Computed values

the oxygen-vacancy–nitrogen complex near the interface of m-HfO2(001) grown on a-SiO2 (interface 1, 1.5 Å deep in the monoclinic HfO2) was studied in TASK (remark: one site in one model; one charge is only metastable; the defect moves or rebonds away from this site; includes a wider rearrangement of the stack; the same calculation in HSE06 missed its lab check), where its E_t − E_V (+4/+3, m-HfO2) equals -0.57 eV.